Within HSE06, a Si dangling bond (backed by two Ge and one Si) with added OH near the interface of HfO2/SiO2 on Si0.75Ge0.25(001) strained to Si (0.6 Å into the Si0.75Ge0.25 from interface 4, the lower (001) face of Si0.75Ge0.25 against SiO2) (remark: one site in one model; the site was built around H, so may be tight; a lower structure may be missing; not checked against measurements) is found to have a passivation reaction energy (negative if exothermic) exchanging atoms with O2 molecules and H2 molecules (Fermi level at mid-gap of Si0.75Ge0.25) of -3.81 eV and a passivation reaction energy (negative if exothermic) from H2O, releasing 1/2 H2 (Fermi level at mid-gap of Si0.75Ge0.25) of -1.19 eV.